Computed values

Task: estimate the r²SCAN+D3(BJ)-ATM result for a neutral Te-on-S antisite (site 5 of 5) in Nb2W2S5Te3 [P3m1] (36-atom cell).
Answer: density of states within about 0.4 eV of the Fermi energy 0.432 states/eV per atom

Task: estimate the HSE06 result for In3S4 [P-1].
Answer: density of states within about 0.4 eV of the Fermi energy 0.154 states/eV per atom

Task: estimate the r²SCAN result for a S_C center in UB₂C [#166] (1 in 6).
Answer: density of states within about 0.4 eV of the Fermi energy 0.587 states/eV per atom, spin polarization P close to the Fermi level 39.36 %, total spin magnetic moment of the cell 11.32 μB and maximum site-projected spin moment 2.062 μB

Task: estimate the r²SCAN result for a Ti_Zr center in MnZr₂Hf₆ [#189] (1 in 6).
Answer: density of states within about 0.4 eV of the Fermi energy 1.075 states/eV per atom

Task: estimate the r²SCAN+D3(BJ) result for Y₄CNS₂ [#10].
Answer: density of states within about 0.4 eV of the Fermi energy 0.223 states/eV per atom

Task: estimate the r²SCAN result for a neutral Zn vacancy in Y2ZnAl3 [Fmmm] (36-atom cell).
Answer: density of states within about 0.4 eV of the Fermi energy 0.497 states/eV per atom

Task: estimate the BLYP result for a neutral Al_Hf center (site 1 of 2) in AlHf₄C₂Te [#187] (32-atom cell).
Answer: density of states within about 0.4 eV of the Fermi energy 0.309 states/eV per atom

Task: estimate the r²SCAN+SOC result for a neutral Cu_Pd center (site 2 of 5) in Sn₃CuPd₁₂ [#123] (32-atom cell).
Answer: density of states within about 0.4 eV of the Fermi energy 0.600 states/eV per atom

Q: What does HISS give for Pt2GeSn [Pmmn]?
A: The density of states within about 0.4 eV of the Fermi energy is 0.289 states/eV per atom.

Q: What does r²SCAN give for a neutral Hᵢ center in Al₅Ag [#123] (24-atom cell) (remark: doubtful)?
A: The density of states within about 0.4 eV of the Fermi energy is 0.318 states/eV per atom.

Task: estimate the PBEsol result for Hf substituting for Zr in ZrPdNiSn [F-43m] (1 in 8).
Answer: density of states within about 0.4 eV of the Fermi energy 0.509 states/eV per atom

Q: What does r²SCAN-L give for a neutral Nᵢ center in Ga₃Ni₄Ge [#146] (32-atom cell)?
A: The density of states within about 0.4 eV of the Fermi energy is 0.330 states/eV per atom.

Task: estimate the TASK result for In₂IrO₆ [#58].
Answer: density of states within about 0.4 eV of the Fermi energy 0.541 states/eV per atom

Task: estimate the PBEsol result for a P_N center (site 2 of 2) in WCrN₂ [#8] (1 in 16).
Answer: density of states within about 0.4 eV of the Fermi energy 0.533 states/eV per atom, spin polarization P close to the Fermi level -0.21 %, total spin magnetic moment of the cell 2.191 μB and maximum site-projected spin moment 1.993 μB

Q: What does HISS+SOC give for BaSrGa2Al2 [P4mm]?
A: The density of states within about 0.4 eV of the Fermi energy is 0.206 states/eV per atom.

Task: estimate the LDA result for a neutral Bᵢ center in La₂CaSi₂ [#127] (30-atom cell).
Answer: density of states within about 0.4 eV of the Fermi energy 0.524 states/eV per atom

Task: estimate the LDA result for CSi3 [Cmme].
Answer: density of states within about 0.4 eV of the Fermi energy 0.145 states/eV per atom

Task: estimate the AM05 result for a neutral V vacancy (site 1 of 4) in V6WGe [Amm2] (32-atom cell).
Answer: density of states within about 0.4 eV of the Fermi energy 1.021 states/eV per atom

Q: What does HSE06 give for a neutral B_Co center in Co₂Rh₃La₂B₄ [#69] (33-atom cell)?
A: The density of states within about 0.4 eV of the Fermi energy is 0.245 states/eV per atom.

Task: estimate the r²SCAN+SOC result for WSi₇GeC₇ [#8] (close pair).
Answer: density of states within about 0.4 eV of the Fermi energy 0.169 states/eV per atom

Task: estimate the r²SCAN result for an In_Ga center (9-fold site) in Ga₅Mn [#140] (1 in 20).
Answer: density of states within about 0.4 eV of the Fermi energy 0.439 states/eV per atom, spin polarization P close to the Fermi level -45.71 %, total spin magnetic moment of the cell 10.79 μB and maximum site-projected spin moment 2.913 μB

Q: What does r²SCAN+rVV10 give for a Co_Pd center in Au₃Pd [#194] (1 in 6)?
A: The density of states within about 0.4 eV of the Fermi energy is 0.336 states/eV per atom, the spin polarization P close to the Fermi level is -8.48 %, the total spin magnetic moment of the cell is 2.14 μB and the maximum site-projected spin moment is 2.085 μB.

Task: estimate the PBEsol result for a neutral Mg vacancy in Mg2Sc3Ni3 [P63/mcm] (32-atom cell).
Answer: density of states within about 0.4 eV of the Fermi energy 0.797 states/eV per atom

Task: estimate the PBEsol result for a neutral V_Nb center (site 1 of 3) in ordered Ta₁.₂₅Nb₀.₇₅C [#8] (36-atom cell).
Answer: density of states within about 0.4 eV of the Fermi energy 0.439 states/eV per atom